tetragonal SrNiRuP$_2$ (I-4m2)
functional: r2SCAN
volume: 17.7 A^3/atom

orthorhombic Ti$_2$VGa$_3$ (Immm)
functional: r2SCAN
bulk modulus K: 120 GPa

monoclinic SrAgVTe$_3$ (P2$_1$/m)
functional: r2SCAN+rVV10
n(Te 5p) per atom summed over filled states: 4.8
DOS-weighted average of E − E$_F$ over occupied Te 5p states: -2.58 eV

rhombohedral Li$_2$MnSn$_3$O$_8$ (R-3m)
functional: r2SCAN+U
average Bader volume of Li: 3.6 Å^3
average Bader volume of Mn: 10.0 Å^3
average Bader volume of Sn: 10.1 Å^3
average Bader volume of O: 15.7 Å^3

orthorhombic Mg$_3$Zr$_2$In$_3$ (Pmmm)
functional: r2SCAN
free-carrier plasma energy without interband screening: 4.16 eV
lowest of the three principal unscreened plasma energies: 3.74 eV
lowest plasmon energy ħω_pl: 13.20 eV
solar absorptivity of the opaque material: 48 %
daylight transmission at 10 nm thickness: 23 %
width of the energy range where the principal components of Re ε differ in sign: 0.00 eV

cubic BaRuO$_3$
functional: r2SCAN
absorptive part of the interband relative permittivity at 3 eV: 6.8
absorptive part of the interband relative permittivity at 5 eV: 4.3

trigonal RbKUF$_6$ (P-31c)
functional: HSE06
theoretical lowest direct bandgap: 3.64 eV

triclinic Ga$_3$AlO$_6$ (P-1)
functional: r2SCAN
stiffness coefficient c$_{11}$: 369 GPa
stiffness coefficient c$_{12}$: 122 GPa
stiffness coefficient c$_{13}$: 81.2 GPa
stiffness coefficient c$_{22}$: 258 GPa
stiffness coefficient c$_{23}$: 147 GPa
stiffness coefficient c$_{33}$: 378 GPa